r²SCAN+rVV10//rev-vdW-DF2 gives dissociation of adsorbed O$_{2}$ into 2 adsorbed O on Ru(0001) precovered with 3.1 N,N'-dimethylacetamidinate per nm² (1.59 nm² cell, Me-amd: N,N'-dimethylacetamidinate) (remark: the same calculation in rev-vdW-DF2 missed its lab check on clean surfaces' barriers; any barrier to entering the layer is left out) an E$_{TS}$ relative to the gas-phase reactant of -2.46 eV.
r²SCAN on r²SCAN+rVV10 geometries predicts that an O atom (in C12H21O5Ti; bonded to 2 O) of the adsorbed product of the step O-Ti(C5Me5)(OMe)2* + O3 → O-Ti(OMe)2(C5Me5O3)* (earlier: Ti(C5Me5)(OMe)3 binds at O-H and loses OMe as MeOH) on (101) face of alpha-cristobalite SiO$_{2}$ carrying 4.9 hydroxyls per square nanometre as single silanols (coverage 0.61 × 10¹⁴ cm⁻²) (remark: the product may have lower forms) has a Bader effective charge of oxygen in the ground state of -0.06 e.
r²SCAN molecular dynamics gives one impact of a neutral 25 eV Ar atom on Si(100)-(2×1), with one H on each dimer atom, after adding 5.1 HF per nm² (normal incidence, aimed 0.1 Å from the highest Si atom, on a line passing 1.17 Å from H 1.0 Å above the top and 1.29 Å from H 0.5 Å above the top, slab at 0 K, depth measured below the host's highest atom, negative above it) (remark: one trajectory, not a mean) a r(projectile–nearest atom) at t = 1.2 fs of 3.01 Å, a r(projectile–nearest atom) at t = 7.1 fs of 2.45 Å, a r(projectile–nearest atom) at t = 13.1 fs of 2.07 Å, a r(projectile–nearest atom) at t = 19.1 fs of 1.91 Å, a r(projectile–nearest atom) at t = 25.9 fs of 1.55 Å and a r(projectile–nearest atom) at t = 27.2 fs of 1.56 Å.
r²SCAN+rVV10 gives one Ar atom in amorphous phase of CaMgSi$_{2}$O$_{6}$ (lowest-energy interstitial site of one cell, centre 2.84 Å from the nearest pristine host atom, shortest contact with the host Ar···O 2.93 Å, static configuration) (remark: a learned potential made the glass) a maximum guest harmonic frequency in the frozen-host approximation of 130 1/cm, a harmonic wavenumber ν̃ of the 2nd highest guest mode in a rigid glass matrix of 70 1/cm and a 3rd highest harmonic vibrational wavenumber of the guest in the rigid glass of 60 1/cm.
r2SCAN gives tin substituting for gallium neighboring lithium substituting for gallium in wurtzite gallium(III) nitride (No. 186) (q = -1, point group Cs) an interatomic distance d_Li–N from the defect Li, averaged over 4 adjacent N atoms of 2.017 Å and a net integrated spin magnetization of 0 Bohr magnetons.
RPBE on r²SCAN geometries predicts that dissolved Hf in Au (Fm-3m) (remark: the same calculation in r2SCAN missed its lab check on differences between solutes) has a Q$_{vac}$ (equilibrium, from the most stable site) of 1.59 eV.
HSE06 ΔSCF on r²SCAN+rVV10 geometries gives a surface O atom (bonded to 3 Hf, and to B of the adsorbate; 3.6 Å below the adsorbate-free surface's top heavy atom) beside intact adsorbed BH3 on a-HfO$_{2}$ (6.7 OH/nm²) (coverage 0.84 × 10¹⁴ cm⁻²) (remark: its lab check passed, but had no case like this; one small patch, and a learned potential made the glass) an O 1s BE (vs. E$_{vac}$ of the adsorbate-free surface, one-point calibration to experiment) of 535.83 eV and an O 1s relative binding energy (substrate line set to zero) of 1.48 eV.
r2SCAN gives NbAl$_{3}$ (niobium trialuminide) (No. 139) (D0₂₂, (110)[1$\bar{1}$1] shear, other stress components relaxed) an energy increase ΔE relative to the unsheared crystal at 1.4% shear strain of 1.0 meV/atom, an energy increase ΔE relative to the unsheared crystal at 3.5% shear strain of 6.3 meV/atom, an energy increase ΔE relative to the unsheared crystal at 7% shear strain of 24.7 meV/atom, an energy increase ΔE relative to the unsheared crystal at 10.5% shear strain of 54.7 meV/atom, an energy increase ΔE relative to the unsheared crystal at 14% shear strain of 94.6 meV/atom and an energy increase ΔE relative to the unsheared crystal at 17.5% shear strain of 142.2 meV/atom.
r2SCAN gives an In atom (bonded to 5 O; to 6 O without the defect; 2.36 Å from the defect) at an O vacancy holding one H (charge +1; as H on metal; the missing O was bonded to 4 In; nearest metals In at 2.1 Å, In at 2.1 Å, In at 2.4 Å, In at 2.5 Å and In at 3.5 Å) in In$_{2}$O$_{3}$ (amorphous) (remark: not checked against measurements; a learned potential made the glass; without the cell's charged background, about 0.2 eV higher per unit of positive charge; with the core hole its sign may differ) an In 1s binding energy shift in the initial-state approximation, relative to the In mean in the pristine film of -0.30 eV and an initial-state chemical shift of the In 1s XPS binding energy from the same atom's defect-free value of 0.41 eV.
r²SCAN on HSE06 geometries gives sulfur on a lattice site neighboring oxygen on a lattice site in diamond (carbon) (charge +1, spin 1/2, about Cs symmetry, nucleus: S with 3 C at 1.68 to 1.72 Å, part of the defect, 2.71 Å from the atom with the most spin) a C$_{Q}$(³³S) of 42.3 MHz and a spin density integrated over the atom's Voronoi cell of 0.020 electrons.
r²SCAN+rVV10 predicts that an O atom (bonded to C and Ti; one of 2 alike) of intact adsorbed Ti(OMe)4 on bare Cu(111) (coverage 1.14 per nm²) has a r(O-C) of 1.41 Å, a r(O-Ti) of 1.81 Å and a z − z(top heavy atom of the adsorbate-free surface) of 4.5 Å.
HSE06 predicts that Ru on Al's site in alpha-Al2O3 (R-3c) (charge -2, spin 1/2, about C1 symmetry, nucleus: O with 3 Al at 1.75 to 1.86 Å and 1 Ru at 2.23 Å, 2.23 Å from the atom with the most spin) (remark: this charge is never the stable one) has an integrated p spin density inside the atomic PAW sphere of 0.040 electrons.
r2SCAN predicts that an O atom (bonded to 4 Zn; 3.22 Å from the defect) at interstitial H (charge -1; as a hydroxyl; nearest metals Zn at 2.4 Å, Zn at 2.5 Å, Zn at 2.7 Å, Zn at 2.8 Å and In at 2.8 Å) in amorphous In-Zn oxide (In:Zn = 1:5) (remark: such values missed their lab check; a learned potential made the glass; it may ionize in a larger cell; metals trap two of the electrons, and in HSE06 such forms are almost never as stable as charge +1; includes a lasting rearrangement of the glass) has a ¹⁷O QCC (C_Q) of 2.64 MHz and an EFG tensor asymmetry of 0.73.
PBEsol on HSE06 geometries gives a vacancy of Si in ZrSiO4 (I41/amd) (charge 0, spin 1, about C1 symmetry, nucleus: Zr with 8 O at 2.03 to 2.46 Å, 3.39 Å from the atom with the most spin) (remark: a lower, rearranged state exists; the state is in doubt; the isotropic part is numerically unsure by about 3 MHz; the isotropic part lacks core polarization) a ⁹¹Zr isotropic hyperfine coupling constant of -3.11 MHz.
RPBE//r²SCAN+rVV10 predicts that the ligand transfer F* + BBr3 → Br* + BFBr2, which hands Br to a top Ga atom (originally bonded to 5 F) on five-coordinate site of GaF$_{3}$(01$\bar{1}$2) (A = 2.01 nm² per surface cell) (remark: r2SCAN+rVV10 missed its lab check on barriers; a lower path may exist; a more strongly bound state lies off this path; the saddle may be that of another motion) has a highest overall barrier between any state and a later state, with the desorption step counted of 0.14 eV.
ωB97M-V//r²SCAN+rVV10 gives the reaction O-H* + AlCl3 → O-AlCl2* + HCl (first ligand exchange) on hydroxylated (010) surface of β-Ga$_{2}$O$_{3}$ with terminal and bridging OH densities of 5.8 and 5.8 nm⁻², respectively (lateral cell area of 1.37 nm²) (remark: r2SCAN+rVV10 missed its lab check on barriers; a lower path may exist; the path ends above the lowest product, and the step's own rise may be far lower; the saddle may be that of another motion) an energetic span δE, max(E$_{j}$ − E$_{i}$) with state j after state i, desorption included of 1.53 eV.
PBEsol (partly with r²SCAN force constants) + T-matrix and Boltzmann transport gives a chromium interstitial defect in 4H-carborundum (4H, Q = +1, 1 unpaired e⁻, carrier–phonon scattering omitted, trace/3 of the tensor) (remark: the same calculation in r2SCAN missed its lab check on dopants that give free carriers; the defect's scattering is probably a little low; leaves out scattering by the defect's spin or reorientation) a κ$_{L}$ at 300 K with 1 × 10¹⁷ defects/cm³ of 425 W/m-K, a phonon heat conductivity for 1 × 10¹⁸ defects per cubic centimetre at 300 K of 419 W/m-K, a κ$_{L}$ at 300 K with 1 × 10¹⁹ defects/cm³ of 373 W/m-K, a phonon thermal conductivity at 300 K and a defect density of 1 × 10²⁰ cm⁻³ of 219 W/m-K and a lattice part of the thermal conductivity at 300 K with 1 × 10²¹ defects per cm³ of 86.0 W/m-K.
HSE06 predicts that an O vacancy with added F near the interface of Al-doped HfO2/SiO2 on Si(001) (0.5 Å into the amorphous SiO2 from interface 2, the first interface of SiO2 with HfO2) (remark: one site in one model; includes a wider rearrangement of the stack; not checked against measurements) has an E$_{b}$(F) at constant q = +1 (vs. free F atom, E$_{b}$ > 0 means bound) of 6.91 eV and a binding energy relative to an isolated F atom with the Fermi level at the Si valence band maximum (positive = bound) of 5.47 eV.
r²SCAN on HSE06 geometries gives Si on Hf's site next to W on Hf's site in HfZrO4 (Pc) (polar orthorhombic phase, Hf and Zr in alternate (001) planes, charge 0, spin 1, about C1 symmetry, nucleus: Hf with 7 O at 2.03 to 2.30 Å, 3.74 Å from the atom with the most spin) (remark: hardly checked against measurements for such a metal; the isotropic part lacks core polarization) a Hf-177 isotropic HFCC of 2.84 MHz and an axial part (A∥ − A$_{iso}$)/2 of the ¹⁷⁷Hf hyperfine tensor of 0.28 MHz.
PBEsol on HSE06 geometries gives Al on Zr's site next to N on O's site in monoclinic ZrO2 (P21/c) (charge +1, spin 1/2, on the O site with 3 Zr at a mean 2.09 Å, about C1 symmetry, nucleus: Zr with 7 O at 2.01 to 2.37 Å, 2.97 Å from the atom with the most spin) (remark: this charge is never the stable one; the isotropic part lacks core polarization) a ⁹¹Zr dipolar hyperfine term T (A∥ = a$_{iso}$ + 2T) of -2.33 MHz.
r2SCAN gives a niobium interstitial defect in AlN$_{2}$Ti (No. 141) (ordered alloy) (remark: not checked against measurements; it pushes an atom of Al off its site) a solution energy of Nb relative to bulk Nb of 8.98 eV.
r²SCAN molecular dynamics gives the recoil ejection of Ge from the surface of bare Ge(100), with buckled dimers (p(2×2)) (kick 50° from the outward normal at a random open azimuth to the Ge atom, which has 3 Ge-Ge bonds to the surface and is outermost, 1.28 nm² cell at 0 K, one trajectory after a recoil of 11.08 eV) a height gained by the germanium atom after 14.84 fs of 0.51 Å, a height gained by the germanium atom after 31.52 fs of 1.01 Å, a height gained by the germanium atom after 52.01 fs of 1.52 Å, a height gained by the germanium atom after 73.75 fs of 2.00 Å, a height gained by the germanium atom after 100.67 fs of 2.54 Å and a height gained by the germanium atom after 127.54 fs of 3.03 Å.
G0W0@ωB97X-D3(BJ)//ωB97X-D3(BJ) gives gaseous AlH(NH3) (name: amminehydridoaluminium) a binding energy of occupied level 1 counted down from the HOMO, degenerate levels counted once of 6.9 eV.
DLPNO-CCSD(T)/CBS//B3LYP-D4 plus ωB97M-V/SMD solvation gives the aqueous-phase reaction between HCl and GeH(OH)(SiH$_{3}$)$_{2}$ forming H$_{2}$O and GeHCl(SiH$_{3}$)$_{2}$ (1 molar in pure water, molecules treated as undissociated, explicit solvent omitted) (remark: checked against only a few measurements) a ΔG at 25 °C of -60.1 kJ/mol.
harmonic transition-state theory on rev-vdW-DF2 predicts that the reaction HI* → H* + I* on Rh(111) precovered with 1.9 (EtCp) per nm² (lateral cell area: 1.57 nm²) (remark: this method missed its lab check on clean surfaces' barriers; the saddle is mainly another motion than the bond's breaking) has a log10 of the forward rate coefficient in s⁻¹ at 200 °C of 12.0, a log10 of the forward rate coefficient in s⁻¹ at 300 °C of 12.1, a log10 of the forward rate coefficient in s⁻¹ at 400 °C of 12.2 and a log10 of the reverse rate constant in s⁻¹ at 300 °C, per site at unit coverages of -5.3.
r2SCAN predicts that an O atom (neighbours Ga at 1.83 Å (which has 4 O), Ga at 1.84 Å (5 O), Ga at 2.02 Å (5 O)) in amorphous indium gallium oxide with an atomic In:Ga ratio of 1:5 (undefected host, quenched structure no. 4) (remark: not checked against measurements; a learned potential made the glass) has an O 1s binding energy shift in the initial-state approximation, relative to the O mean in the pristine film of -0.12 eV.
HSE06 on r²SCAN geometries gives an In atom (bonded to 6 O; 3.89 Å from the defect) at interstitial H (charge -1; as a hydroxyl; nearest metals Ga at 2.3 Å, Ga at 2.5 Å, Ga at 2.5 Å, Ga at 2.6 Å and In at 3.0 Å) in amorphous indium gallium oxide with an atomic In:Ga ratio of 1:2 (remark: such values missed their lab check, which had only other elements; a learned potential made the glass; metals trap two of the electrons, and in HSE06 such forms are almost never as stable as charge +1; includes a lasting rearrangement of the glass) a C_Q (e²qQ/h) of ¹¹⁵In of -223 MHz.
r²SCAN + a Boltzmann size-effect model gives alpha-molybdenum monoboride ((001)-oriented single crystal, current direction [100], completely diffuse boundary scattering at the surfaces) (remark: not checked against measurements; its bulk resistivity comes from a calculation that missed its lab check) a film resistivity ρ at t = 5 nm, T = 295 K of 19.0 micro-ohm cm, a film resistivity ρ at t = 10 nm, T = 295 K of 15.6 micro-ohm cm and a film resistivity ρ at t = 20 nm, T = 295 K of 13.7 micro-ohm cm.
HSE06 gives a hydrogen interstitial defect neighboring lithium substituting for aluminum in w-aluminium nitride (charge +1, spin 1, about Cs symmetry, nucleus: Al with 4 N at 1.86 to 1.94 Å and 1 Li at 2.54 Å, 1.94 Å from the atom with the most spin, mean of 2 alike) (remark: the ground state is unsure) a ²⁷Al C$_{Q}$ of 8.98 MHz, an asymmetry parameter of the electric-field-gradient (EFG) tensor of 0.37, a spin density integrated over the atom's Voronoi cell of 0.001 electrons, a site-projected net spin of s character (PAW sphere) of -0.003 electrons, an integrated p spin density inside the atomic PAW sphere of -0.003 electrons and a N$_{d}$↑ − N$_{d}$↓ in the atom's PAW sphere of 0.005 electrons.
r²SCAN+rVV10 predicts that polar orthorhombic (Pca21) Hf0.5Zr0.5O2 with Sr on 3.12% of the cation sites and compensating vacancies on 1.56% of the O sites (clamped to the polar phase's (111) plane at -1% biaxial strain, in its own lowest orientation, one quasi-random Zr16Hf15SrO63 cell) has an effective coordination number of Sr of 6.3, an average length of bonds to Sr of 2.433 Å, an effective coordination number of Hf of 6.7, an average length of bonds to Hf of 2.122 Å, an effective coordination number of Zr of 6.7 and an average length of bonds to Zr of 2.137 Å.
PW6B95-D3(BJ)//ωB97X-D3(BJ) predicts that the reactant complex of the gas-phase oxygen transfer CuI + N2O → CuOI + N2 (singlet) (remark: not checked against measurements) has a 298 K enthalpy referenced to the isolated reactants of -76.2 kJ/mol.
HSE06 on r²SCAN+rVV10 geometries gives polar orthorhombic (Pca21) HfO2 with Y on 6.25% of the cation sites and Nb on 6.25% of the cation sites ((001) film at +2% biaxial strain, one quasi-random Hf28Y2Nb2O64 cell, uniform polarization reversal with the polar and spacer layers swapping roles) (remark: not checked against measurements; the path passes a structure below both polar states; may be too low, as this method's own top may lie elsewhere) an activation barrier for ferroelectric switching of 3.5 meV per formula unit.